With BLYP, we obtain for molybdenum chromium ruthenium nitride (Mo2CrRuN4) (space group P-3m1) an E_form of -0.32 eV/atom.